Calculated properties

Task: estimate the r²SCAN+rVV10 result for Ba2OSe (I-42d).
Answer: m_e* (∥ ab) 0.37 m_e and electron effective mass m_e* along the c direction 0.26 m_e

Q: What does DFT (r2SCAN) give for MnNiAs4 (P2/m)?
A: The worst-axis resistivity scaling figure of merit ρ_0 × λ is 34.7 ×10⁻¹⁶ Ω m².

Q: What does DFT (r2SCAN) give for LaIr5P2 (Immm)?
A: The EFG V_zz (La) is 8.85 ×10²¹ V/m², the electric field gradient asymmetry η at the lanthanum nucleus is 0.08, the size of the La NMR quadrupolar coupling C_Q is 44.1 MHz, the highest nuclear quadrupole resonance frequency of lanthanum is 9.44 MHz, the EFG V_zz (P) is 6.35 ×10²¹ V/m² and the electric field gradient asymmetry η at the phosphorus nucleus is 0.04.

Q: What does DFT (r2SCAN) give for ScVRu2 (P4/mmm)?
A: The C_abs/V of a small sphere in water (400–700 nm) is 8.6 μm²/μm³ and the C_abs/V of a small sphere in water (700–1350 nm) is 2.5 μm²/μm³.